With r2SCAN+SOC, we obtain for the (100) surface of HfTaAu [P4/nmm] (10.3 Å film) a work function Φ of 3.88 eV. Calculations on the (10-10) surface of Hf2TiAl3 [P63/mmc] (13.9 Å film) with r2SCAN+SOC yield a work function Φ of 4.00 eV. With MS-B86bl, we obtain for the (100) surface of SrCuGa2Al [I-4m2] (4.2 Å film) a work function Φ of 3.11 eV. Calculations on the (001) surface of CaMgIn [P4/nmm] (16.4 Å film) with DFT (r2SCAN) (remark: doubtful) yield a work function Φ of 2.91 eV. With r2SCAN+rVV10, we obtain for the (010) surface of MnFeB2 [Amm2] (film thickness 7.2 Å) a work function Φ of 4.39 eV. Calculations on the (101) surface of SrPd4Si4 [I4/m] (8.0 Å film) with HISS yield a work function Φ of 4.54 eV. Calculations on the (10-11) surface of Pd2CuIn4 [R-3m] (10.9 Å film) with DFT (PBEsol) yield a work function Φ of 4.02 eV. With DFT (PBEsol), we obtain for B-site C in a sheet of BSe (substituted fraction x = 1/32) a work function Φ of 3.47 eV. With DFT (r2SCAN), we obtain for the (10-10) surface of Ti6NO [P-31c] (film thickness 8.9 Å) a work function Φ of 3.18 eV. Calculations on a sheet of TiSTe [R-3m] (2 layers) with MS-PBEl (remark: doubtful) yield a work function Φ of 4.88 eV. With AM05, we obtain for the (100) surface of YNbN2 [Pnma] (film thickness 11.2 Å) a work function Φ of 3.29 eV. Calculations on the (110) surface of Bi2Pd [Fm-3m] (film thickness 9.5 Å) with DFT-LDA yield a work function Φ of 4.26 eV. With MVS, we obtain for the (10-10) surface of ZrIrP [P-62m] (film thickness 22.1 Å) a work function Φ of 3.26 eV. Calculations on the (010) surface of SrCuMnSe3 [P2_1/m] (film thickness 5.9 Å) with DFT (PBEsol) yield a work function Φ of 3.88 eV. With DFT (PBEsol), we obtain for the (0001) surface of Mg3YCu3 [P6_3/m] (film thickness 8.7 Å) a work function Φ of 3.70 eV. With DFT-LDA, we obtain for a (110) film of IrCoAl2 (about 10 Å thick, with Ge for the outermost Al) a work function Φ of 4.96 eV. Calculations on the (100) surface of PtCu3 [I4/mmm] (3.7 Å film) with DFT (r2SCAN) yield a work function Φ of 4.90 eV. With hybrid DFT (HSE06), we obtain for a neutral Se vacancy defect (next to 3 Ni) in a sheet of IrNi3Se8 (36-atom supercell) (remark: doubtful) a work function Φ of 5.64 eV. With DFT (PBEsol), we obtain for the (100) surface of Sr5Ca2 [C2/c] (9.1 Å film) a work function Φ of 2.55 eV. With DFT (r2SCAN), we obtain for the (110) surface of Ti5Mo [P-1] (film thickness 5.3 Å) a work function Φ of 3.78 eV. Calculations on the (11-20) surface of delta-Pd2Al3 [P-3m1] (6.3 Å film) with DFT (PBEsol) yield a work function Φ of 4.67 eV. With DFT (PBEsol), we obtain for the (110) surface of SrLa4Ag5 [P4/mmm] (10.7 Å film) (remark: doubtful: the cells may differ in a second way, such as a distortion that only some of them made, so their differences needn't come from the stated change) a work function Φ of 2.81 eV. With N12, we obtain for the (101) surface of ε-Ti2N [P4_2/mnm] (film thickness 7.7 Å) a work function Φ of 2.65 eV. With r2SCAN+rVV10, we obtain for the (110) surface of MgPtNiAl [F-43m] (film thickness 8.5 Å) a work function Φ of 4.47 eV.